DFT results

At the PBEsol on r2SCAN+rVV10 geometries level, a vacancy of O at the 180° domain wall on (010) in polar orthorhombic (Pca21) HfO2 (with the tetragonal pattern reversed and the polar layers in register, which is locally Pbca, charge +1, defect at (0.25, 0.75, 0.25) of the non-polar parent's cell, 3-fold O site, one defect per 53 Å² of wall, wall moving with oxygen crossing the cation plane) (remark: not checked against measurements) shows a barrier for the same area of wall without the defect of 0.806 eV.